DFT results

We ran r²SCAN on hexagonal Ga2Fe3Mn3 in P-6m2, no. 187 and found that its mass density is 7.35 g/cm^3, its signed distance to the hull of all other phases (positive above) is 74 meV per atom, its cohesive energy is 3.75 eV/atom and its N(EF) is 0.67 per eV per atom.

When tetragonal Ir2SrSi2 in I4/mmm, no. 139 is calculated with r²SCAN, the mass density is 9.84 g/cm^3, the signed distance to the hull of all other phases (positive above) is -122 meV per atom, the cohesive energy is 6.03 eV/atom and the N(EF) is 0.24 per eV per atom.

When triclinic BaBS3 in P1, no. 1 is calculated with r2SCAN+rVV10, the mass density is 3.24 g/cm^3, the signed distance to the hull of all other phases (positive above) is 55 meV per atom and the cohesive energy is 4.84 eV/atom.

When triclinic Ta2S9 in P-1, no. 2 is calculated with r2SCAN+rVV10, the mass density is 4.41 g/cm^3, the signed distance to the hull of all other phases (positive above) is 69 meV per atom and the cohesive energy is 4.67 eV/atom.